First-principles data

Q: What does ωB97M-V/SMD//B3LYP-D4 give for the aqueous-phase attack of the OH⁻ ion that cleaves the Si–N bond of SiF3-NHSiH3 (a cluster representing silicon nitride) (microsolvated by 6 extra waters, 1 mol/L etchant, associative route) (remark: this method missed its lab check)?
A: The Eel(reactant complex) − Eel(separated reactants) is -50.6 kJ/mol, the electronic energy change from the isolated reactants to the first TS (silicon–oxygen bond formation and hydrogen transfer) is -21.9 kJ/mol, the ΔEel (separated reactants → INT1 adduct) is -155.4 kJ/mol, the TS2 electronic energy referenced to the free reactants (Si-O bond-forming step) is -92.2 kJ/mol, the E_elec rel. to isolated reactants (2nd intermediate, adduct) is -108.1 kJ/mol and the E_rel of TS3 (2 H transfers, electronic energy, zero at isolated reactants) is -75.5 kJ/mol.

Q: What does ωB97M-V/SMD//B3LYP-D4 give for SiF3-H + H3O⁺(aq) (acid hydrolysis, Si–H cleavage) (microsolvated by 3 extra waters, 1 mol/L etchant, associative route) (remark: this method missed its lab check; probably too high, as the hydronium must stay beside the bond)?
A: The Eel(reactant complex) − Eel(separated reactants) is -19.2 kJ/mol, the electronic energy of the first transition state relative to the separated reactants (2 Si-O bonds form and H transfer) is 18.8 kJ/mol, the ΔE_elec of the intermediate (adduct) vs. separated reactants is -15.0 kJ/mol, the ΔE‡_elec (separated reactants → TS2, Si–H bond rupture with H transfer) is 38.0 kJ/mol and the Eel(product complex) − Eel(separated reactants) is -74.3 kJ/mol.

Task: estimate the ωB97M-V/SMD//B3LYP-D4 result for the aqueous-phase attack of the H2PO4⁻ ion that cleaves the Si–N bond of Si(NHSiH3)2(NH2)-NHSiH3 (a cluster representing silicon nitride) (microsolvated by 3 extra waters, 1 mol/L etchant, associative route) (remark: this method missed its lab check).
Answer: Eel(reactant complex) − Eel(separated reactants) -41.0 kJ/mol, electronic energy ΔE of the first TS (formation of the silicon-oxygen bond) with the isolated reactants as zero -40.6 kJ/mol, ΔEel (separated reactants → INT1 adduct) -84.2 kJ/mol, electronic energy ΔE of the second TS (transfer of H) measured from the separated reactants -59.1 kJ/mol, E_elec rel. to isolated reactants (2nd intermediate, adduct) -69.5 kJ/mol and TS3 electronic energy (Si-N bond breaks, vs. free reactants) -53.6 kJ/mol

Task: estimate the ωB97M-V/SMD//B3LYP-D4 result for the aqueous cleavage of the Si-O bond of Si(OSiH3)F2-OSiH3 (a cluster model of SiO2) by HF2⁻ (6 further explicit waters, etchant at 1 mol/L, associative path) (remark: this method missed its lab check).
Answer: Eel(reactant complex) − Eel(separated reactants) -31.5 kJ/mol, electronic energy ΔE of the first TS (formation of the silicon-fluorine bond) with the isolated reactants as zero -30.5 kJ/mol, ΔEel (separated reactants → INT1 adduct) -63.3 kJ/mol, electronic energy of transition state 2 with respect to the isolated reactants, Si-F formation and H transfer -32.4 kJ/mol, E_elec rel. to isolated reactants (2nd intermediate, adduct) -79.1 kJ/mol and third-step (H transfer) transition-state electronic energy relative to the reactants at infinite separation -72.9 kJ/mol

Task: estimate the ωB97M-V/SMD//B3LYP-D4 result for the aqueous oxidation of the Si-Si bond of SiF3-SiH2CH3 (a cluster model of carbon-doped silicon) by peracetic acid (3 further explicit waters, etchant at 1 mol/L, multistep oxidation) (remark: this method missed its lab check).
Answer: Eel(reactant complex) − Eel(separated reactants) -30.4 kJ/mol, electronic energy change from the isolated reactants to the first TS (silicon–oxygen bond formation and hydrogen transfer) -13.9 kJ/mol, ΔE_elec of the intermediate (adduct) vs. separated reactants -28.0 kJ/mol, electronic energy of transition state 2 with respect to the isolated reactants, Si-O formation, Si-Si cleavage, O-O cleavage and H transfer -2.7 kJ/mol and Eel(product complex) − Eel(separated reactants) -602.5 kJ/mol

Q: What does ωB97M-V/SMD//B3LYP-D4 give for the aqueous oxidation of the Si-Si bond of SiF3-SiH3 (a cluster model of silicon) by H2O2 with HCl (3 further explicit waters, etchant at 1 mol/L, its parts already together, multistep oxidation) (remark: this method missed its lab check)?
A: The Eel(reactant complex) − Eel(separated reactants) is -27.5 kJ/mol, the electronic energy change from the isolated reactants to the first TS (silicon–oxygen bond formation and hydrogen transfer) is -5.1 kJ/mol, the ΔE_elec of the intermediate (adduct) vs. separated reactants is -6.4 kJ/mol, the electronic energy of the second transition state relative to the separated reactants (2 Si-O bonds form, Si-Si breaks and O-O breaks) is 17.1 kJ/mol and the Eel(product complex) − Eel(separated reactants) is -581.2 kJ/mol.

Q: What does ωB97M-V/SMD//B3LYP-D4 give for the breaking of the Si-Ge bond in a cluster model of SiGe, Si(GeH3)(OH)2-GeH3, on reaction with F⁻ in the aqueous phase (cluster-continuum, 1 added explicit waters, etchant at 1 M, addition–elimination via an adduct) (remark: this method missed its lab check; with so few waters the separated reactants lie too high, so the etchant seems too reactive)?
A: The Eel(reactant complex) − Eel(separated reactants) is -63.3 kJ/mol, the electronic energy ΔE of the first TS (formation of the silicon-fluorine bond) with the isolated reactants as zero is -44.3 kJ/mol, the ΔEel (separated reactants → INT1 adduct) is -68.7 kJ/mol, the electronic energy of TS2 (Si-Ge bond cleavage) relative to the separated reactants is -60.8 kJ/mol, the electronic energy of the second intermediate (bond cleaved, new group on the central atom) relative to the separated reactants is -80.3 kJ/mol and the third-step (H transfer) transition-state electronic energy relative to the reactants at infinite separation is -48.7 kJ/mol.

Task: estimate the ωB97M-V/SMD//B3LYP-D4 result for the aqueous cleavage of the Si-O bond of Si(OH)2-O in the ring Si(OH)2O(Si(OH)2O)2 (a cluster model of strained SiO2) by water (helped by H3PO4) (microsolvated by 3 extra waters, 1 mol/L etchant, associative route) (remark: this method missed its lab check).
Answer: Eel(reactant complex) − Eel(separated reactants) -74.4 kJ/mol